First-principles data

Compound	Space group	Method	Remark	Formation energy [eV per atom]
Mg2SbTe2	P63/mmc	r²SCAN+D3(BJ)	-	-0.3
RuCo$_{2}$Ni$_{2}$Si$_{10}$	I4mm, #107	DFT-PBEsol	-	-0.5
Li$_{2}$CdFeO$_{3}$	P4$_{2}$/mnm, #136	PBE+U	-	-1.7
NbVReWS$_{8}$	Pmm2, #25	DFT-PBE	doubtful: it includes the strain energy of another functional's geometry	-0.8